Computed values

Task: estimate the B3LYP-D4/C-PCM with no outer waters result for the neutral complex [LaCl₂(OH)(H₂O)₄] in water (distorted pentagonal bipyramidal, singlet).
Answer: d_min(La–Cl) 2.923 angstrom, longest La–Cl bond length 2.936 angstrom, La–OH distance 2.281 angstrom, shortest bond distance between lanthanum and an aqua ligand 2.646 angstrom and longest La–O(aqua) distance 2.684 angstrom